First-principles data

* monoclinic Sc2Te3 in C2/m, neutral point defect V_Te (site 2 of 2), 30-atom cell, Te-rich: DFT (PBEsol) formation energy 2.94 eV
* KFeAgF6 in C2, neutral F vacancy (site 3 of 3), 27-atom cell, from the pure elements: r2SCAN meta-GGA (remark: doubtful: the cells may be in different spin or electronic states, so their differences needn't come from the stated change) formation energy 2.36 eV
* tetragonal Fe5Al3B2 in P4/mbm, neutral point defect V_Al (15-fold site), 40-atom cell, from the pure elements: r2SCAN meta-GGA formation energy 2.16 eV
* trigonal EuAl2Ge2 in P-3m1, neutral point defect Ge_Al, 30-atom cell, from the pure elements: r2SCAN meta-GGA (remark: doubtful: it includes the strain energy of another functional's geometry) formation energy 1.02 eV
* B6PAs3Sb2 in P3m1, neutral P vacancy, 48-atom cell, from the pure elements: DFT-LDA (remark: doubtful: it includes the strain energy of another functional's geometry) formation energy 4.02 eV
* monoclinic InAu2Bi in Pm, neutral point defect V_Bi, 24-atom cell, from the pure elements: HSE06 hybrid DFT (remark: doubtful: it includes the strain energy of another functional's geometry) formation energy 0.86 eV
* cubic LuNi4Cd in F-43m, neutral point defect He_i, 24-atom cell, from the pure elements: SevenNet-l3i5 (machine-learned potential) formation energy 2.27 eV
* monoclinic Ag2SnSb in P21/m, neutral point defect Ag_Sn, 32-atom cell, from the pure elements: rev-vdW-DF2 (remark: doubtful: it includes the strain energy of another functional's geometry) formation energy 0.38 eV